Calculated properties

HSE06+D3(BJ) gives Zn6Te5S (space group Cm) (-1% biaxial strain in the (001) plane) (remark: without LO-TO splitting) a top zone-centre optical mode of 302 cm^-1.
WC predicts that K₆PbGeSe₆ (space group Cm) has a volume of 32.4 Å³ per atom.